Ga3AsSb2 (space group P3m1), neutral Sb vacancy (site 1 of 2), 24-atom cell, from the pure elements by PBEsol -> ΔE$_{f}$ 2.56 eV